DFT (r2SCAN) predicts that Cu2ZnO4 (space group I41/amd) has a logarithmic mean energy of the phonons that couple with 0.05 electrons per atom in r2SCAN of 32.0 meV.